Computed values

Y3NiAl3Ge2 (space group P-62m); r²SCAN; average QTAIM atomic volume of Y 15.7 Å^3; average QTAIM atomic volume of Ni 23.7 Å^3; average QTAIM atomic volume of Al 14.5 Å^3; average QTAIM atomic volume of Ge 29.6 Å^3
TiWMnFe (space group F-43m); r²SCAN; imaginary dielectric function ε2 (interband only) at 3 eV 26; imaginary dielectric function ε2 (interband only) at 5 eV 17
orthorhombic Y₃IrPtAl₂Sn₂ (space group Amm2); r²SCAN; imaginary dielectric function ε2 (interband only) at 0.5 eV 26; imaginary dielectric function ε2 (interband only) at 0.75 eV 25; imaginary dielectric function ε2 (interband only) at 1 eV 26; imaginary dielectric function ε2 (interband only) at 1.25 eV 23; imaginary dielectric function ε2 (interband only) at 1.5 eV 17; imaginary dielectric function ε2 (interband only) at 2 eV 17
triclinic ZnIn₂TeSe₃ (space group P1); r2SCAN+rVV10; mean atoms-in-molecules (AIM) charge on Zn 0.75 e; mean atoms-in-molecules (AIM) charge on In 1.04 e; mean atoms-in-molecules (AIM) charge on Te -0.51 e; mean atoms-in-molecules (AIM) charge on Se -0.77 e
monoclinic ZrNi₃P₂ (space group C2/m); r²SCAN; calculated E_gap 0.00 eV
monoclinic CsZnF₄ (space group C2/c); r²SCAN; mean atoms-in-molecules (AIM) charge on Cs 0.94 e; mean atoms-in-molecules (AIM) charge on Zn 1.74 e; mean atoms-in-molecules (AIM) charge on F -0.67 e
trigonal RbBaVF₆ (space group P3m1); HSE; magnitude of the largest V magnetic moment within atomic spheres 1.54 μB
C2H4N12 (space group P21/c); r2SCAN+rVV10; electron mass parallel to the b-axis 9.1 m_0; me* at 21° from the ab-plane normal 13 m_0
orthorhombic Ca₂Cu₃Ga₄ (space group Fmmm); r²SCAN; mean atoms-in-molecules (AIM) charge on Ca 1.35 e; mean atoms-in-molecules (AIM) charge on Cu -0.45 e; mean atoms-in-molecules (AIM) charge on Ga -0.33 e
monoclinic Ba₄AsPBr₂ (space group P2/m); r2SCAN+rVV10; ΔE(VB1–VB2) 0.01 eV
orthorhombic RbLaTeCl₂ (space group Cmcm); r2SCAN+rVV10 shifted to the HSE06 gap; calculated energy difference ΔE (absorption onset minus band gap) 0.00 eV; direct absorption edge (α = 10 μm⁻¹) 3.65 eV; coefficient of direct absorption for 589 nm light 5.6 per μm; ideal solar conversion efficiency of a 0.5 micron thick PV cell without phonon-assisted absorption 25.2 %
tetragonal Ca₂MgPd₅Ga₂ (space group P4/mbm); r²SCAN; bulk resistivity times mean free path along the axis where the product is largest 25.4 ×10⁻¹⁶ Ω m²
orthorhombic ScCuZn₄ (space group Pmma); r²SCAN; Drude plasma energy ħΩ_p 4.67 eV; rms electron group velocity at EF 5.27 ×10⁵ m/s; ρ0λ product 13.1 ×10⁻¹⁶ Ω m²; minimum plasma energy ħω_p 3.64 eV; largest intraband plasma frequency 5.40 eV; ρλ product along the best axis 10.6 ×10⁻¹⁶ Ω m²
rhombohedral Sm₆RuO₁₂ (space group R3̄); r²SCAN; E_form -3.18 eV/atom
Ta2Nb3B6 (space group Cmmm); r²SCAN; volume-normalised absorption cross-section of a small spherical particle in water over 400–700 nm 14 μm²/μm³; volume-normalised absorption cross-section of a small spherical particle in water over 700–1350 nm 5.2 μm²/μm³
RbMgP (space group P4/nmm); r2SCAN + spin-orbit coupling; spin splitting of the valence band 0.00 meV; valence-band spin-splitting coefficient α 0.00 eV Å; energy separation of the spin-split conduction bands 0.00 meV; conduction-band spin-splitting coefficient α 0.00 eV Å